Calculations on CuPt₆Pd (space group P4/mmm, #123) with r2SCAN meta-GGA yield a DOS at E_F of 1.02 per eV per atom. With r2SCAN meta-GGA, we obtain for Pt₇ScSi₂ (space group I4/mmm, #139) a DOS at E_F of 0.26 per eV per atom.